First-principles data

At the ωB97X-D3(BJ) level, the gas-phase protolysis IrF6 + CH3SH → Ir(CH3S)F5 + HF shows a length of the new hydrogen–fluorine bond in the second reaction product of 0.93 Å and a Mayer bond order of the second product's new hydrogen–fluorine bond of 0.97. At the ωB97X-D3(BJ) level, the Nb(OH)F4···H2O precursor complex on the gas-phase protolysis pathway to Nb(OH)2F3 + HF (S = 0) shows a hydrogen–fluorine distance for the bond that the reaction forms of 2.50 Å and a H-F MBO (bond formed on reaction) of 0.00. At the ωB97X-D3(BJ) level, the transition state of the gas-phase silylation ZrF4 + SiH2Cl2 → Zr(SiHCl2)F3 + HF (singlet path) shows a H-F distance (forming bond) of 1.05 Å and a Mayer bond order of the forming H-F bond of 0.61. At the ωB97X-D3(BJ) level, the transition state of the gas-phase protolysis WOF4 + CH3CH(CH3)OH → WO(CH3CH(CH3)O)F3 + HF (singlet path) shows a H-F distance (forming bond) of 1.17 Å and a Mayer bond order of the forming H-F bond of 0.47. At the ωB97X-D3(BJ) level, the Pt(OH)F5···H2O precursor complex on the gas-phase protolysis pathway to Pt(OH)2F4 + HF (multiplicity = 3) shows a hydrogen–fluorine distance for the bond that the reaction forms of 1.40 Å and a H-F MBO (bond formed on reaction) of 0.23. According to ωB97X-D3(BJ), the Ti(OH)3F + H2O → Ti(OH)4 + HF protolysis transition state in the gas phase (singlet-state reaction) has a H-F distance (forming bond) of 1.15 Å and a Mayer bond order of the forming H-F bond of 0.47. According to ωB97X-D3(BJ), the InF3···H2O2 precursor complex on the gas-phase protolysis pathway to In(OOH)F2 + HF (S = 0) has a hydrogen–fluorine distance for the bond that the reaction forms of 1.75 Å and a H-F MBO (bond formed on reaction) of 0.08.